Computed values

Q: What does SevenNet-0 (machine-learned potential) give for NbCrN (P4/nmm) (+4.5% shear strain between [100] and [001])?
A: The strain-induced change in total energy is 3.394 meV/atom and the shear stress σ_s is 2.243 GPa.

Q: What does LDA give for SnIn2CdO6 (#146) (under uniaxial strain of +1.5% in the [1-100] direction)?
A: The strain-induced change in total energy is 1.544 meV/atom and the uniaxial stress (+ tensile, − compressive) is 2.635 GPa.

Task: estimate the PET-MAD-S 1.6 (machine-learned potential) result for Sn2SrBaN4 (#82) (under uniaxial strain of -1% in the [110] direction).
Answer: strain-induced change in total energy 0.156 meV/atom and uniaxial stress (+ tensile, − compressive) -0.253 GPa

Task: estimate the PBEsol+D3(BJ) result for ZnO (#160) (uniaxially strained by +4.5% along [0001], zero transverse strain).
Answer: strain-induced change in total energy 15.45 meV/atom and uniaxial stress (+ tensile, − compressive) 9.328 GPa

Task: estimate the PET-OMAD-S (machine-learned potential) result for Ba2GeSe4 (#40) (biaxially strained by -0.8% in the (001) plane).
Answer: strain-induced change in total energy 0.459 meV/atom and direction-averaged in-plane stress σ_ip (positive for tension) -0.297 GPa

Task: estimate the GFN1-xTB (tight binding) result for cubic AlP (biaxially strained by -3% in the (111) plane).
Answer: strain-induced change in total energy 19.76 meV/atom and direction-averaged in-plane stress σ_ip (positive for tension) -5.199 GPa

Task: estimate the optB88-vdW result for TlPF6 (#166) ((0001) biaxial strain, ε_∥ = +1.6%, ε_⊥ = 0).
Answer: strain-induced change in total energy 1.455 meV/atom and direction-averaged in-plane stress σ_ip (positive for tension) 1.046 GPa

Q: What does PBEsol give for Na2SiSeO6 (R3) (+0.75% biaxial strain in the (11-20) plane)?
A: The strain-induced change in total energy is 0.743 meV/atom and the direction-averaged in-plane stress σ_ip (positive for tension) is 1.469 GPa.